Simulation summary

The etch step (*NH)2(*O)SiF + HF(g) + HF(g) → (*NH)2SiF2 + *OH + HF(g) (HF breaking the Si-O back bond, with a second HF as the proton's relay; NH in place of two of the site's O neighbours) on α-cristobalite SiO2(101) with 4.9 single silanols per nm² (1.63 nm² cell) was studied in HSE06-D3(BJ)//r²SCAN+rVV10 with a ωB97M-V cluster correction (remark: not checked against measurements), where its total binding energy of the two coadsorbed reactants relative to the free molecules and surface (negative if bound) equals -1.32 eV, its ΔE_rxn with reactants and products at infinite separation equals -0.01 eV and its final-state energy relative to the separated reactants (products still adsorbed) equals -0.49 eV.